Calculated properties

crystal & symmetry & case & theory & result \\
\hline
trigonal Sc₂ZrRu₃ & P3̄m1, No. 164 & - & r²SCAN & ħω_p (intraband, unscreened) 6.36 eV; unscreened plasma energy (minimum over polarisation directions) 6.22 eV; lowest bulk plasmon energy 11.58 eV; solar energy absorption of an opaque layer 43 %; luminous transmittance of a 10 nm thick film 25 %; spectral width of the indefinite-permittivity range 0.00 eV \\
orthorhombic TlLuMnSe₃ & Cmcm, No. 63 & - & r2SCAN+rVV10 & Vzz(Mn) -3.61 ×10²¹ V/m²; ηQ(Mn) 0.04; absolute value of eQV_zz/h at the manganese nucleus 28.8 MHz; Mn NQR frequency ν_NQR (highest line) 8.65 MHz \\
AgCrPuO6 & P-31c & - & r2SCAN+U & magnetization 0.31 T; spin polarization at EF 100 % \\
orthorhombic Ti₆CO₂ & Pnnm, No. 58 & - & r²SCAN & dNN(Ti–O) 2.09 Å; dNN(Ti–C) 2.10 Å \\
monoclinic Sc₃Au₄Si₂ & C2/m, No. 12 & - & r²SCAN & single-crystal elastic constant C46 -4.6 GPa \\
orthorhombic Lu(SH)S & Cmc2₁, No. 36 & - & r2SCAN+rVV10 shifted to the HSE06 gap & refractive index for 589 nm light polarised parallel to the a-axis 2.21; refractive index along the b axis at 589 nm 2.16; n (E ∥ c, λ = 589 nm) 2.35 \\
orthorhombic UPtGe & Imm2, No. 44 & - & r²SCAN & Vzz(Ge) 6.37 ×10²¹ V/m²; ηQ(Ge) 0.03; absolute value of eQV_zz/h at the germanium nucleus 30.2 MHz; Ge NQR frequency ν_NQR (highest line) 5.03 MHz \\
hexagonal ErMgAg & P6̄2m, No. 189 & - & r²SCAN & average volume per atom 22.8 Å³/atom \\
monoclinic AuSb(PO₄)₂ & C2/m, No. 12 & Sb-121 Moessbauer spectrometry & r²SCAN & Sb isomer shift relative to InSb 9.84 mm/s; eQV_zz(Sb) 2.10 mm/s; Vzz(Sb) -4.80 ×10²¹ V/m²; ηQ(Sb) 0.39 \\
cubic Mg₃Ni₂Al & Fd3̄m, No. 227 & - & r²SCAN & g(EF) 0.43 per eV per atom \\
orthorhombic K₅PuF₉ & Cmc2₁, No. 36 & - & r2SCAN+U & site-projected magnetic moment of Pu 3.56 μ_B \\
trigonal BaBPO₅ & P3₁21, No. 152 & - & r²SCAN & average Bader charge of Ba 1.71 e; average Bader charge of B 2.45 e; average Bader charge of P 3.87 e; average Bader charge of O -1.60 e \\
tetragonal SnF₂ & - & - & r²SCAN & average Bader charge of Sn 1.61 e; average Bader charge of F -0.80 e \\
jarandolite CaB₃O₄(OH)₃ & - & - & r²SCAN & single-crystal elastic constant C11 139 GPa; single-crystal elastic constant C12 41.5 GPa; single-crystal elastic constant C13 60.9 GPa; single-crystal elastic constant C22 157 GPa; single-crystal elastic constant C23 49.6 GPa; single-crystal elastic constant C33 80.5 GPa \\
tetragonal SrRhCuSb₂ & P4/nmm, No. 129 & - & r²SCAN & average Bader charge of Sr 1.42 e; average Bader charge of Rh -0.67 e; average Bader charge of Cu -0.20 e; average Bader charge of Sb -0.27 e \\
tetragonal CaMnNiGe₂ & I4̄m2, No. 119 & - & r²SCAN & enthalpy of formation -0.51 eV per atom \\